{"formula": "monoclinic ZrO2", "sg": "P21/c", "case": "Ba on Zr's site, net spin 0 μB at charge 0 and 1 μB at charge -1", "xc": "HISS", "remark": "a lower electronic state was found; one charge is never the lowest (negative U); from an extrapolated curve; such barriers missed their lab check, and real ones can be far lower", "classical electron trapping barrier from configuration-coordinate potential energy curves, defect charge 0 before capture [eV]": 0.02, "Marcus barrier height for electron trapping at the defect with charge 0 [eV]": 0.00}
{"formula": "ZnO", "case": "Cu_Zn-Vac_Zn associate, net spin 3 μB at charge 0 and 2 μB at charge -1", "xc": "r²SCAN", "remark": "such barriers missed their lab check, and real ones can be far lower", "classical electron trapping barrier from configuration-coordinate potential energy curves, defect charge 0 before capture [eV]": 0.54, "Marcus barrier height for electron trapping at the defect with charge 0 [eV]": 0.61, "classical activation energy for hole capture at charge -1, from the CC diagram [eV]": 0.00, "Marcus barrier for hole capture in charge state -1 [eV]": 0.00}
{"formula": "InP", "case": "Ni_In, net spin 3 μB at charge 0 and 2 μB at charge -1", "xc": "HSE06", "remark": "a real capture probably passes through an excited state; from an extrapolated curve; such barriers missed their lab check, and real ones can be far lower", "classical electron trapping barrier from configuration-coordinate potential energy curves, defect charge 0 before capture [eV]": 1.22, "classical activation energy for hole capture at charge -1, from the CC diagram [eV]": 0.00}
{"formula": "Si", "case": "Ge_Si-S_Si associate, net spin 1 μB at charge +1 and 0 μB at charge 0", "xc": "r²SCAN", "remark": "such barriers missed their lab check, and real ones can be far lower", "classical electron trapping barrier from configuration-coordinate potential energy curves, defect charge +1 before capture [eV]": 0.62, "Marcus barrier height for electron trapping at the defect with charge +1 [eV]": 0.18}
{"formula": "β-Si3N4", "sg": "No. 176", "case": "Ge_Si-Ge_Si associate, net spin 1 μB at charge -1 and 0 μB at charge -2, in a metastable form at charge -1", "xc": "r²SCAN", "remark": "it has rearranged away from the named sites; one charge is never the lowest (negative U); such barriers missed their lab check, and real ones can be far lower", "classical electron trapping barrier from configuration-coordinate potential energy curves, defect charge -1 before capture [eV]": 0.14, "Marcus barrier height for electron trapping at the defect with charge -1 [eV]": 0.28, "Marcus barrier for hole capture in charge state -2 [eV]": 0.33}
{"formula": "GaAs", "case": "Ga_As-H_i associate, net spin 0 μB at charge +1 and 1 μB at charge 0", "xc": "r²SCAN", "remark": "the spin is unsure; such barriers missed their lab check, and real ones can be far lower", "classical electron trapping barrier from configuration-coordinate potential energy curves, defect charge +1 before capture [eV]": 0.59, "classical activation energy for hole capture at charge 0, from the CC diagram [eV]": 0.01, "Marcus barrier for hole capture in charge state 0 [eV]": 0.02}
{"formula": "alpha-Al2O3", "sg": "No. 167", "case": "Ta_Al, net spin 3 μB at charge -1 and 2 μB at charge -2", "xc": "r²SCAN", "remark": "one vibration describes it poorly; such barriers missed their lab check, and real ones can be far lower", "classical electron trapping barrier from configuration-coordinate potential energy curves, defect charge -1 before capture [eV]": 1.08}
{"formula": "quartz (SiO2)", "sg": "No. 154", "case": "S_O-Zr_Si associate, net spin 1 μB at charge +1 and 0 μB at charge 0", "xc": "DD-r²SCAN", "remark": "it has rearranged away from the named sites; one vibration describes it poorly; such barriers missed their lab check, and real ones can be far lower", "classical activation energy for hole capture at charge 0, from the CC diagram [eV]": 1.96, "Marcus barrier for hole capture in charge state 0 [eV]": 0.84}